Computed values

crystal & symmetry & system & functional & remark & core-level Sr 3d binding-energy shift (relative to Sr on La's site at charge -1) [eV] \\
\hline
hexagonal La₂O₃ & P-3m1 & Hf_{La}-Sr_{La} associate, charge -2, on the O site with 4 La at 2.37 to 2.45 Å, atom: Sr with 7 O at 2.42 to 3.01 Å, part of the defect & PBEsol ΔSCF on r²SCAN geometries & such values missed their lab check, which had only other elements; less sure, as charge may have moved towards the hole & 0.08 \\